DFT results

Q: What does r²SCAN-D4/SMD//B3LYP-D4 give for the aqueous cleavage of the Sn-O bond of Sn(CH3)(OH)2-OSn(OH)2CH3 (a cluster model of a tin-oxo resist) by two HF (1 M pre-complexed etchant, +3 explicit H2O, new metal-ligand bond forms first) (remark: this method missed its lab check; includes the metal's uptake of water; the metal may hold too few waters; forms with a further bridge, which can be much lower, were left out)?
A: The ΔG(separated reactants → reactant complex) at 25 °C is -37.3 kJ/mol, the relative Gibbs energy of TS1 (Sn-F formation, 25 °C, separated reactants taken as zero) is 2.0 kJ/mol, the ΔG(INT1) at 25 °C relative to separated reactants (scissile bond intact, incoming non-water ligand coordinated to the metal) is -30.0 kJ/mol, the ΔG(separated reactants → Int2) at 25 °C, with the bond still intact and a new ligand other than water on the metal is -53.7 kJ/mol, the free-energy change from the separated reactants to the third intermediate at 25 °C (scissile bond intact, incoming non-water group coordinated to the metal) is -79.1 kJ/mol and the relative Gibbs energy of TS4 (3 H transfers, 25 °C, separated reactants taken as zero) is -56.2 kJ/mol.

Q: What does r²SCAN+rVV10 give for 6-atom Ag cluster on H-covered Si(100)-(2×1), each dimer atom bearing one H (not reacted with the substrate) (remark: this method missed its lab check; rests on an intact structure that is metastable against reacting with the surface; the flat form isn't level)?
A: The energy of the heaped or upright form less the flat-lying form is -0.18 eV.

Q: What does r²SCAN+rVV10 give for bis(cyclopentadienyl)ruthenium adsorbed on a full inhibitor layer of aniline (bound by aniline → C6H6N* + ½ H2; 1.9 per nm²) on clean ruthenium (0001) surface (slab cell with a surface area of 1.57 nm²)?
A: The shortest adsorbate–surface H–Ru distance (H of the adsorbate, Ru of the surface) is 2.79 Å, the height of the precursor Ru atom above the topmost heavy atom of the undisturbed layer is 2.6 Å and the adsorbate net charge from Bader analysis is -0.05 e.

Task: estimate the r²SCAN+rVV10//rev-vdW-DF2 result for Ta(C2H5)F4(a) + H(a) → TaF4(a) + C2H6(a) on Al3Ta(110) (Al-terminated) (remark: the same calculation in rev-vdW-DF2 missed its lab check; a lower minimum lies just before the saddle).
Answer: E_TS − E_IS, with the reactants adsorbed separately as the initial state 0.45 eV

Q: What does RPBE//rev-vdW-DF2 give for the CHC* adlayer on Si-terminated ZrSi2(021) (cell axes c < a < b) (lateral cell area: 0.92 nm²) (remark: not checked against measurements; the surface itself rearranges; lies above a mixture of thinner and denser layers in rev-vdW-DF2)?
A: The integral formation energy per adsorbate at 7.6 nm⁻², CH4(g)/H2(g) references is 3.75 eV, the integral formation energy per adsorbate at 8.7 nm⁻², CH4(g)/H2(g) references is 3.86 eV and the integral formation energy per adsorbate at 10.9 nm⁻², CH4(g)/H2(g) references is 4.05 eV.

Task: estimate the r²SCAN-D4//PBE0-D3(BJ) result for the gas-phase reaction Rh(CH2CHCHCH2)Cp → Rh(CH2CHCHCH2) + Cp (remark: not checked against measurements).
Answer: reaction enthalpy Δ_rH at T = 298 K 433.1 kJ/mol

Task: estimate the LAK + Boltzmann transport with a constant mean free path result for Zr5Sn3S (space group P63/mcm) (structure optimized with r2SCAN) (remark: the same calculation in r2SCAN missed its lab check; so anisotropic that a polycrystal's value can lie far from the mean).
Answer: 295 K Hall concentration (unsigned, from the mean Hall coefficient) 11.9 ×10²² cm⁻³ and Hall mobility at 295 K divided by the mean free path in nm 0.172 cm² V⁻¹ s⁻¹

Task: estimate the r²SCAN+rVV10//rev-vdW-DF2 result for CH3CHCH2(a) → CH2CHCH2(a) + H(a) on CoSi2(110)-Co/Si (remark: the same calculation in rev-vdW-DF2 missed its lab check).
Answer: activation energy from the adsorbed reactant 0.77 eV and TS energy vs. gas-phase reactant -0.76 eV

Task: estimate the r2SCAN meta-GGA result for LaPd2Ga (space group Pnma) (r2SCAN-relaxed structure, c < b < a).
Answer: ⟨v_F⟩ 3.79 ×10⁵ m/s

Task: estimate the r2SCAN meta-GGA result for H interstitial at the (111) intrinsic stacking fault in AlN (space group F-43m) (in the q = +1 charge state).
Answer: Q_Bader(H), lowest-energy fault site 0.36 e, nearest-neighbour distance of H at the lowest-energy site in the fault 1.035 Å, QTAIM charge of H at a site remote from the fault 0.39 e and shortest interatomic distance to H at a site far from the fault 1.038 Å

Task: estimate the RPA+rSE@PBEsol//r²SCAN+rVV10 result for BCl3 on amorphous HfO2 with 6.7 OH/nm² (non-dissociative adsorption, θ = 0.84 nm⁻²) (remark: not checked against measurements; one small patch, and a learned potential made the glass; a bond of the surface opens).
Answer: adsorbate binding energy E_b (more negative = stronger binding) -2.10 eV

Q: What does harmonic transition-state theory on optB88-vdW//rev-vdW-DF2 give for the reaction Al(CH3)2BrCl* + ScBr2* → Al(CH3)BrCl* + Sc(CH3)Br2* on Al/Sc-terminated Al3Sc(111) (remark: the same calculation in rev-vdW-DF2 missed its lab check on barriers; the saddle is only one stage's, and another may be higher; DFT didn't follow the whole path)?
A: The log10 k_fwd (s⁻¹ per site, unit coverages) at 200 °C is 2.8, the log10 k_fwd (s⁻¹ per site, unit coverages) at 300 °C is 4.5, the log10 k_fwd (s⁻¹ per site, unit coverages) at 400 °C is 5.8 and the log10 of the reverse rate coefficient in s⁻¹ per surface site at 300 °C, for unit coverages of the reacting species is 1.0.

Task: estimate the HISS result for Al on the Si site in α-quartz SiO2 (total magnetization (μB): 1 for q = 0, 0 for q = -1) (remark: such values missed their lab check).
Answer: photon energy of vertical emission on electron capture at charge 0, if radiative 5.29 eV, vertical photoionization energy for electron emission from charge state -1 8.28 eV, vertical emission energy for radiative capture of a hole by the defect in charge state -1 0.69 eV and E_abs for hole photoemission to the valence band from q = 0 (vertical) 3.68 eV

Task: estimate the HSE06 (partly with r²SCAN force constants) + T-matrix and Boltzmann transport result for interstitial Cu in beta-Ga2O3 (space group C2/m) (charge +1, no free-carrier scattering, 1e20 defects/cm³) (remark: the same calculation in r2SCAN missed its lab check on dopants that give free carriers; the defect's scattering is probably a little low).
Answer: mean phonon scattering rate at 1.5 THz due solely to defect-induced IFC changes 1.5 ns⁻¹, mean phonon scattering rate at 2 THz due solely to defect-induced IFC changes 5.8 ns⁻¹, mean phonon scattering rate at 3 THz due solely to defect-induced IFC changes 66 ns⁻¹, mean phonon scattering rate at 4 THz due solely to defect-induced IFC changes 73 ns⁻¹ and mean phonon scattering rate at 6 THz due solely to defect-induced IFC changes 84 ns⁻¹

Task: estimate the PBE0-D3(BJ)//ωB97X-D3(BJ) result for the gas-phase electron–POCl3 collision process yielding the PCl3⁺ fragment ion, a neutral O atom and 2 free electrons (remark: not checked against measurements).
Answer: 0 K thermochemical limit for the reaction 14.76 eV

Q: What does r²SCAN+rVV10//rev-vdW-DF2 give for the dissociation of adsorbed MoF6 into adsorbed MoF5 and F on H-precovered Mo(321) (10.8 H atoms per nm²) (lateral cell area: 1.11 nm²) (remark: the same calculation in rev-vdW-DF2 missed its lab check on clean surfaces' barriers; further bonds break past the saddle)?
A: The TS energy vs. gas-phase reactant is -3.15 eV.

Task: estimate the ωB97M-V//ωB97X-D3(BJ) result for gaseous SiCl2(NMe2)2 (name: dichlorobis(dimethylamino)silane) (remark: not checked against measurements; the ion is at best metastable; a dipole-bound anion wouldn't show in this basis).
Answer: adiabatic electron affinity EA_ad -0.26 eV

Task: estimate the ωB97M-V//ωB97X-D3(BJ) result for the gas-phase dissociation WO(OH)2⁺ → WO(OH)⁺ + OH (remark: not checked against measurements).
Answer: ΔE_diss(0 K) 5.50 eV

Q: What does r²SCAN-D4//ωB97X-D3(BJ) give for the gas-phase ion-pair formation e⁻ + AuCl(CO) → AuCl⁻ + CO⁺ + e⁻ (remark: not checked against measurements)?
A: The 0 K thermochemical limit for the reaction is 14.29 eV.

Task: estimate the DFT (PBEsol) result for wurtzite AlN containing 16.7 at.% gadolinium relative to total cations ((0001) film, biaxial strain ε = +1%, one Al40Gd8N48 quasirandom cell, no domain walls) (remark: the same calculation in r2SCAN+rVV10 missed its lab check).
Answer: d33,f along the film normal 7.41 pm/V

Q: What does rev-vdW-DF2 on r²SCAN+rVV10 geometries give for single Pd atom on suspended pristine single-layer h-BN, 6% biaxial tension applied (remark: the same calculation in r2SCAN+rVV10 missed its lab check)?
A: The −ΔE_ads at the most stable site, relative to the free atom is 1.42 eV and the energy at the top of the pass-through barrier, relative to the atom far from the sheet is 2.86 eV.

Task: estimate the r2SCAN meta-GGA result for P on the Ga site in ZB GaAs (charge +1, Td symmetry, local vibrational mode: the only one, 3-fold degenerate) (remark: the cell may be too small; may lie within the host's longitudinal optical band).
Answer: kinetic energy distribution (KED) fraction for the P atom in the defect 0.65, mode kinetic energy fraction on As at 2.45 Å from the defect's P 0.04, fraction of the mode's kinetic energy on an As atom 2.46 Å from the defect's P (largest fraction among 3 such atoms) 0.04, fraction of the mode's kinetic energy on an As atom 2.46 Å from the defect's P (2nd largest fraction among 3 such atoms) 0.04 and fraction of the mode's kinetic energy on an As atom 2.46 Å from the defect's P (3rd largest fraction among 3 such atoms) 0.04

Task: estimate the B2GP-PLYP-D3(BJ)//ωB97X-D3(BJ) result for gaseous ZrCl2(OH)2 (name: dichlorodihydroxozirconium) (remark: not checked against measurements).
Answer: ionisation energy (vertical) 11.20 eV, adiabatic IE 10.53 eV, adiabatic electron affinity EA_ad 0.43 eV and VDE of the anion 1.61 eV

Task: estimate the LAK on r²SCAN geometries result for a Ga atom (neighbours O at 1.82, 1.83, 1.85 and 1.92 Å; nearest metal Ga at 2.80 Å; 2.62 Å from the defect) at interstitial H (charge +1; as a hydroxyl; nearest metals Ga at 2.4 Å, Ga at 2.6 Å, In at 2.7 Å, Ga at 2.9 Å and Ga at 3.6 Å) in amorphous indium-gallium oxide (1:5 In:Ga) (remark: such values missed their lab check; a learned potential made the glass).
Answer: nuclear quadrupole coupling constant C_Q of ⁷¹Ga 20.2 MHz and EFG asymmetry parameter η 0.42